Q: What does r²SCAN+rVV10 give for interstitial C at the coincidence interface of C54 TiSi2(001) with two sheets of graphene (one solute atom per 0.59 nm², matched at 1:4 surface cells, rotated by 0.1°, graphene strained by -2.8% and -3.4%, with a the shortest axis and c the longest) (remark: not checked against measurements; an idealized interface, with no sites tried inside the graphene; may not be fully relaxed)?
A: The free-surface segregation energy from an interstitial site in bulk TiSi2 (negative if bound) (solute on the graphene fracture surface) is 4.49 eV.

Task: estimate the r²SCAN result for an interstitial N atom at the TiN(111)/C54-TiSi2(001) coincidence interface with Ti termination on the TiN side (a single solute atom per 1.38 nm², 7:19 in-plane cell ratio, misoriented by 4.2°, TiN strained -3.1%/-3.6%, shortest axis taken as a and longest as c) (remark: not checked against measurements; an idealized interface, with no sites tried inside the TiN; may not be fully relaxed; the host has moments that may be an artifact; the interface was relaxed in a higher electronic state; the conductor would break within itself first).
Answer: surface segregation energy of an interstitial solute from bulk TiSi2 onto the TiN fracture surface (< 0 when bound) -3.08 eV